DFT (r2SCAN) gives VRh5Al4 [P4/mmm] an energy of formation of -1.00 eV per atom. DFT (r2SCAN) predicts that YHfIrO6 [P-31c] has a nearest neighbours (Ir–O) of 1.97 Å, a nearest neighbours (Hf–O) of 2.08 Å and a nearest neighbours (Y–O) of 2.29 Å. DFT (r2SCAN) gives IrAu3Zn6 [P21/m] a states at Fermi level with spin-orbit coupling of 0.25 per eV per atom. DFT (r2SCAN) gives Na6Mg2(CO3)4(SO4) [Fd-3] a r2SCAN gap without the coupling of 5.29 eV.